Computed values

With r2SCAN meta-GGA, we obtain for monoclinic Ca6Ti5GeO18 (space group P21) a crystal density of 4.23 g/cm^3, a formation energy with respect to competing phases of 5 meV/atom and a cohesive energy of 6.32 eV atom⁻¹.

With r2SCAN meta-GGA, we obtain for rhombohedral Zr3In2Pb3C2 (space group R-3m) a crystal density of 8.91 g/cm^3, a formation energy with respect to competing phases of 39 meV/atom, a cohesive energy of 5.07 eV atom⁻¹ and a density of states at the Fermi level of 0.35 per eV per atom.

Experimentally, CsLaZnTe3 (Cmcm) has a density of 5.248 g/cm³ (orthorhombic, 153 K, calculated from X-ray cell). With r2SCAN+rVV10, we obtain for CsLaZnTe3 (space group Cmcm) a crystal density of 5.22 g/cm^3, a formation energy with respect to competing phases of -3 meV/atom and a cohesive energy of 3.72 eV atom⁻¹.

Calculations on MgGa2Br8 (space group P-3) with r2SCAN+rVV10 yield a crystal density of 3.78 g/cm^3, a formation energy with respect to competing phases of 46 meV/atom and a cohesive energy of 2.89 eV atom⁻¹.

With r2SCAN meta-GGA, we obtain for SrGeTeS (space group Pmn21) a crystal density of 4.73 g/cm^3, a formation energy with respect to competing phases of 99 meV/atom and a cohesive energy of 3.89 eV atom⁻¹.

With DFT (PBEsol), we obtain for LaAlGeH (space group P3m1) a crystal density of 5.66 g/cm^3 and a density of states at the Fermi level of 0.51 per eV per atom.

Calculations on orthorhombic KBaCu4As4 (space group Cmmm) with r2SCAN+rVV10 yield a crystal density of 6.33 g/cm^3, a formation energy with respect to competing phases of 20 meV/atom, a cohesive energy of 3.64 eV atom⁻¹ and a density of states at the Fermi level of 0.21 per eV per atom.

Calculations on orthorhombic AgCdTaS4 (space group I222) with r2SCAN+rVV10 yield a crystal density of 5.04 g/cm^3, a formation energy with respect to competing phases of 105 meV/atom and a cohesive energy of 4.29 eV atom⁻¹.

In the lab, ScS (Fm-3m) shows a density of 3.59 g/cm³ (pycnometry). Calculations on rock-salt scandium monosulfide with DFT (PBEsol) yield a crystal density of 3.75 g/cm^3 and a density of states at the Fermi level of 0.50 per eV per atom.

With r2SCAN meta-GGA, we obtain for orthorhombic Na2CuP (space group Cmcm) a crystal density of 2.99 g/cm^3 and a formation energy with respect to competing phases of -37 meV/atom.

With r2SCAN meta-GGA, we obtain for tetragonal Sr2Nb2O5 (space group P4/mmm) a crystal density of 5.60 g/cm^3, a formation energy with respect to competing phases of 146 meV/atom, a cohesive energy of 6.18 eV atom⁻¹ and a density of states at the Fermi level of 0.19 per eV per atom.

With r2SCAN meta-GGA, we obtain for MgHgIn (space group I4mm) a crystal density of 8.31 g/cm^3, a cohesive energy of 1.62 eV atom⁻¹ and a density of states at the Fermi level of 0.353 per eV per atom.